Computed values

a-InGaZnO4 obtained at a quenching rate of 3 K ps⁻¹, O atom (bonded to 2 In and 2 Ga; 3.13 Å from the defect) at interstitial H (charge -1; as H on metal; nearest metals Ga at 1.8 Å, In at 1.9 Å, Ga at 2.6 Å, In at 2.8 Å and Zn at 3.5 Å) / HSE06 on r2SCAN geometries (remark: such values missed their lab check; a learned potential made the glass; usually not the lowest form at this charge; includes a lasting rearrangement of the glass) / quadrupole coupling C_Q of ¹⁷O -2.12 MHz
amorphous In-Zn mixed oxide with a molar In-to-Zn ratio of 2:1, O atom (bonded to 3 In; 3.44 Å from the defect) at an O vacancy (charge 0; the missing O was bonded to 3 In and 1 Zn; nearest metals In at 1.7 Å, In at 2.2 Å, Zn at 2.3 Å, In at 2.7 Å and Zn at 3.4 Å) / r2SCAN (remark: such values missed their lab check; a learned potential made the glass; it may ionize in a larger cell) / quadrupole coupling C_Q of ¹⁷O 1.97 MHz / field-gradient asymmetry η 0.35
amorphous In-Zn mixed oxide with a molar In-to-Zn ratio of 1:5, O atom (bonded to 2 In and 2 Zn; 2.90 Å from the defect) at an O vacancy holding one H (charge +1; as H on metal; the missing O was bonded to 4 Zn; nearest metals Zn at 1.9 Å, Zn at 1.9 Å, Zn at 2.1 Å, Zn at 2.6 Å and Zn at 3.2 Å) / r2SCAN (remark: such values missed their lab check; a learned potential made the glass) / quadrupole coupling C_Q of ¹⁷O -2.35 MHz / field-gradient asymmetry η 0.63
amorphous oxide with a metal composition of In:Ga:Zn = 1:3:6, O atom (bonded to 1 Ga and 2 Zn; 3.70 Å from the defect) at interstitial H (charge +1; as a hydroxyl; nearest metals Zn at 2.2 Å, Zn at 2.4 Å, Ga at 2.4 Å, In at 2.7 Å and Zn at 2.8 Å) / r2SCAN (remark: such values missed their lab check; a learned potential made the glass) / quadrupole coupling C_Q of ¹⁷O 4.02 MHz / field-gradient asymmetry η 0.35
amorphous oxide with a metal composition of In:Ga:Zn = 2:3:1, O atom (bonded to 1 In and 2 Ga; 2.65 Å from the defect) at interstitial H (charge -1; as a hydroxyl; nearest metals In at 2.6 Å, Ga at 2.6 Å, In at 2.7 Å, Ga at 2.8 Å and In at 2.8 Å) / LAK on r2SCAN geometries (remark: such values missed their lab check; a learned potential made the glass; metals trap two of the electrons, and in HSE06 such forms are almost never as stable as charge +1; includes a lasting rearrangement of the glass) / quadrupole coupling C_Q of ¹⁷O 5.14 MHz
amorphous Ga-Zn oxide (Ga:Zn = 2:1), O atom (bonded to 3 Ga; 3.88 Å from the defect) at an O vacancy (charge +2; the missing O was bonded to 2 Ga and 1 Zn; nearest metals Zn at 1.8 Å, Ga at 2.1 Å, Ga at 2.6 Å, Zn at 3.0 Å and Ga at 3.3 Å) / r2SCAN (remark: such values missed their lab check; a learned potential made the glass) / quadrupole coupling C_Q of ¹⁷O 4.73 MHz / field-gradient asymmetry η 0.34
amorphous In-Ga mixed oxide with a molar In-to-Ga ratio of 1:1, O atom (bonded to 2 In and 1 Ga at 1.86 to 2.19 Å), no defects, quench #6 / LAK on r2SCAN geometries (remark: such values missed their lab check; a learned potential made the glass) / quadrupole coupling C_Q of ¹⁷O 3.62 MHz
amorphous oxide with a metal composition of In:Ga:Zn = 5:1:3, O atom (bonded to 1 In, 1 Ga and 2 Zn; 2.53 Å from the defect) at an O vacancy with one H 2.4 Å away (charge -1; as H on metal; the missing O was bonded to 2 In, 1 Ga and 1 Zn; the metals nearest to the vacant site are In at 1.5 Å, In at 1.8 Å, Zn at 2.6 Å, Ga at 2.9 Å and Zn at 3.7 Å) / r2SCAN (remark: such values missed their lab check; a learned potential made the glass; it may ionize in a larger cell; metals trap two of the electrons, and in HSE06 such forms are almost never as stable as charge +1) / quadrupole coupling C_Q of ¹⁷O 3.77 MHz / field-gradient asymmetry η 0.60
amorphous Ga-Zn oxide (Ga:Zn = 5:1), O atom (bonded to 3 Ga and 1 Zn; 3.06 Å from the defect) at an O vacancy with one H 3.9 Å away (charge -1; as H on metal; the missing O was bonded to 2 Ga and 2 Zn; the metals nearest to the vacant site are Ga at 1.4 Å, Ga at 1.7 Å, Ga at 2.1 Å, Ga at 3.0 Å and Ga at 3.6 Å) / r2SCAN (remark: such values missed their lab check; a learned potential made the glass; metals trap two of the electrons) / quadrupole coupling C_Q of ¹⁷O -1.94 MHz / field-gradient asymmetry η 0.69
amorphous oxide with a metal composition of In:Ga:Zn = 1:4:1, O atom (bonded to 1 In and 2 Ga at 1.82 to 2.15 Å), no defects, quench #3 / r2SCAN with semicore states (remark: such values missed their lab check; a learned potential made the glass) / quadrupole coupling C_Q of ¹⁷O 4.71 MHz
amorphous oxide with a metal composition of In:Ga:Zn = 5:1:6, O atom (bonded to 3 In; 2.85 Å from the defect) at an O vacancy holding one H (charge +1; as H on metal; the missing O was bonded to 2 In and 2 Zn; nearest metals Zn at 1.7 Å, In at 2.0 Å, In at 2.6 Å, Zn at 2.8 Å and Zn at 3.0 Å) / HSE06 on r2SCAN geometries (remark: such values missed their lab check; a learned potential made the glass) / quadrupole coupling C_Q of ¹⁷O 4.90 MHz
amorphous In-Ga oxide (In:Ga = 1:5), O atom (bonded to 4 Ga; 2.26 Å from the defect) at an O vacancy (charge +2; the missing O was bonded to 3 Ga; nearest metals Ga at 2.0 Å, Ga at 2.0 Å, Ga at 2.3 Å, Ga at 2.8 Å and Ga at 3.0 Å) / LAK on r2SCAN geometries (remark: such values missed their lab check; a learned potential made the glass) / quadrupole coupling C_Q of ¹⁷O -2.13 MHz
amorphous oxide with a metal composition of In:Ga:Zn = 1:2:1, O atom (bonded to 2 In and 2 Zn at 2.00 to 2.26 Å), no defects, quench #7 / LAK on r2SCAN geometries (remark: such values missed their lab check; a learned potential made the glass) / quadrupole coupling C_Q of ¹⁷O -2.38 MHz
amorphous oxide with a metal composition of In:Ga:Zn = 3:2:1, O atom (bonded to 1 In and 2 Ga; to 2 In and 2 Ga without the defect; 2.50 Å from the defect) at interstitial H (charge -1; as a hydroxyl; nearest metals In at 2.6 Å, Ga at 2.6 Å, In at 2.6 Å, In at 2.6 Å and Ga at 2.9 Å) / LAK on r2SCAN geometries (remark: such values missed their lab check; a learned potential made the glass; it may ionize in a larger cell; metals trap two of the electrons, and in HSE06 such forms are almost never as stable as charge +1) / quadrupole coupling C_Q of ¹⁷O 4.81 MHz
amorphous In-Zn mixed oxide with a molar In-to-Zn ratio of 5:1, O atom (bonded to 3 In; 3.84 Å from the defect) at an O vacancy holding one H (charge +1; as H on metal; the missing O was bonded to 4 In; nearest metals In at 2.0 Å, In at 2.4 Å, In at 2.4 Å, In at 2.9 Å and In at 3.4 Å) / r2SCAN (remark: such values missed their lab check; a learned potential made the glass) / quadrupole coupling C_Q of ¹⁷O 4.92 MHz / field-gradient asymmetry η 0.35
amorphous In-Ga mixed oxide with a molar In-to-Ga ratio of 1:2, O atom (bonded to 1 In and 2 Ga at 1.81 to 2.21 Å), no defects, quench #6 / LAK on r2SCAN geometries (remark: such values missed their lab check; a learned potential made the glass) / quadrupole coupling C_Q of ¹⁷O 5.04 MHz
amorphous Ga2O3 (a-Ga2O3), O atom (bonded to 2 Ga; to 3 Ga without the defect; 1.60 Å from the defect) at interstitial H (charge -1; as a hydroxyl; nearest metals Ga at 2.4 Å, Ga at 2.4 Å, Ga at 2.5 Å, Ga at 3.0 Å and Ga at 3.2 Å) / LAK on r2SCAN geometries (remark: such values missed their lab check; a learned potential made the glass; metals trap two of the electrons) / quadrupole coupling C_Q of ¹⁷O 4.45 MHz
amorphous oxide with a metal composition of In:Ga:Zn = 4:1:1, O atom (bonded to 2 In and 1 Ga; 3.11 Å from the defect) (the higher in coupling of 2 such) at an O vacancy (charge +2; the missing O was bonded to 3 In; nearest metals In at 2.3 Å, In at 2.5 Å, In at 2.8 Å, In at 3.0 Å and In at 3.1 Å) / LAK on r2SCAN geometries (remark: such values missed their lab check; a learned potential made the glass) / quadrupole coupling C_Q of ¹⁷O 5.30 MHz
amorphous In2O3 (a-In2O3), O atom (bonded to 4 In; 3.32 Å from the defect) at an O vacancy (charge 0; the missing O was bonded to 4 In; nearest metals In at 1.9 Å, In at 2.0 Å, In at 2.4 Å, In at 2.5 Å and In at 3.6 Å) / r2SCAN (remark: such values missed their lab check; a learned potential made the glass; it may ionize in a larger cell) / quadrupole coupling C_Q of ¹⁷O 1.35 MHz / field-gradient asymmetry η 0.66
amorphous In-Ga mixed oxide with a molar In-to-Ga ratio of 2:1, O atom (bonded to 2 In and 1 Ga at 1.87 to 2.15 Å), no defects, quench #3 / LAK on r2SCAN geometries (remark: such values missed their lab check; a learned potential made the glass) / quadrupole coupling C_Q of ¹⁷O 4.48 MHz
amorphous oxide with a metal composition of In:Ga:Zn = 3:1:1, O atom (bonded to 1 In and 2 Zn; to 2 In and 2 Zn without the defect; 2.84 Å from the defect) at an O vacancy with one H 3.9 Å away (charge +1; as H on metal; the missing O was bonded to 1 In and 3 Zn; the metals nearest to the vacant site are Zn at 2.0 Å, Zn at 2.1 Å, Zn at 2.4 Å, In at 2.5 Å and In at 3.0 Å) / r2SCAN (remark: such values missed their lab check; a learned potential made the glass; the sign means little, as η is near 1) / quadrupole coupling C_Q of ¹⁷O -2.80 MHz / field-gradient asymmetry η 0.94
amorphous oxide with a metal composition of In:Ga:Zn = 3:1:2, O atom (bonded to 1 In, 1 Ga and 2 Zn; 2.89 Å from the defect) at an O vacancy (charge +2; the missing O was bonded to 1 In, 2 Ga and 1 Zn; nearest metals Zn at 2.2 Å, Ga at 2.3 Å, Ga at 2.4 Å, In at 2.5 Å and Zn at 3.4 Å) / HSE06 on r2SCAN geometries (remark: such values missed their lab check; a learned potential made the glass) / quadrupole coupling C_Q of ¹⁷O -2.96 MHz
amorphous oxide with a metal composition of In:Ga:Zn = 1:3:2, O atom (bonded to 2 Ga and 1 Zn; 4.00 Å from the defect) at interstitial H (charge +1; as a hydroxyl; nearest metals Ga at 2.3 Å, Ga at 2.4 Å, Zn at 2.5 Å, Zn at 2.9 Å and Ga at 3.1 Å) / LAK on r2SCAN geometries (remark: such values missed their lab check; a learned potential made the glass; includes a lasting rearrangement of the glass) / quadrupole coupling C_Q of ¹⁷O 5.09 MHz
amorphous In-Ga-Zn oxide (In:Ga:Zn = 2:1:3), O atom (bonded to 2 In and 2 Zn; 3.13 Å from the defect) at an O vacancy (charge 0; the missing O was bonded to 1 Ga and 3 Zn; nearest metals Ga at 1.6 Å, Zn at 1.7 Å, Zn at 1.9 Å, Zn at 2.4 Å and Zn at 3.4 Å) / LAK on r2SCAN geometries (remark: such values missed their lab check; a learned potential made the glass) / quadrupole coupling C_Q of ¹⁷O -2.25 MHz